1. Cd6S5Se (C222): Stillinger-Weber (force field) B0 60 GPa